Computed values

| compound | case | method | ΔE$_{vac}$ relative to the adsorbate-free surface [eV] |
|---|---|---|---|
| hydroxylated α-cristobalite SiO$_{2}$(101) (single silanols, 4.9 OH/nm²) | intact adsorbed InBr3, at a coverage of 0.61/nm² | r2SCAN on r2SCAN+rVV10 geometries | 0.34 |
| bare alpha-Al$_{2}$O$_{3}$ (0001) | intact adsorbed AlMeCl2, at a coverage of 0.73/nm² | r2SCAN on r2SCAN+rVV10 geometries | 0.11 |